Crystal & Symmetry & Case & Functional & Remark & Result & experiment \\
\hline
SnP & R-3m & - & r2SCAN+D3(BJ) & - & a-axis lattice constant 3.920 Å; c lattice constant 24.12 Å; crystal density 4.647 g/cm^3; mean distance to the closest neighbouring atom 2.531 Å; mean interatomic distance between tin and its 4 nearest neighbouring atoms 2.609 Å & SnP (hexagonal): density = 4.98 g/cm³ (298 K) \\
Ag$_{3}$Au$_{2}$La$_{3}$(10-10) surface & P-62m & 19.3 Å thick film & optPBE-vdW & - & work function Φ 3.34 eV & - \\
Cr3Si-type AlNb$_{3}$ & - & substitutional Cr impurity at the Al site, 1-in-16 replacement & r²SCAN & - & D(E) averaged from about 0.4 eV below to about 0.4 eV above E$_{F}$ 1.152 states/eV per atom & - \\
Ni$_{8}$Ru & I4/mmm & - & GGA-PBEsol & - & bulk modulus 235 GPa & - \\
Ca3Zn2Ga9 & C2/m & Ta substituting for Ca (12-fold site), 1 in 6 & r2SCAN+SOC & doubtful: it includes the strain energy of another functional's geometry & energy of substitution 3.31 eV & - \\
Ag$_{2}$Cl$_{5}$INa$_{4}$ & C2/m & - & MACE-MPA-0 (machine-learned potential) & - & transverse sound velocity v$_{t}$ of the polycrystalline aggregate 1.606 km/s; Debye temperature from elastic constants 184.5 K & - \\
TlFeSe2 & C2/m & (100) surface, 10.3 Å film & HISS & not the ground state; doubtful: it includes the strain energy of another functional's geometry & specific surface energy 0.02 J m-2 & - \\
CsAsH2 & Cm & - & DFT-LDA & - & computed energy gap 1.50 eV & - \\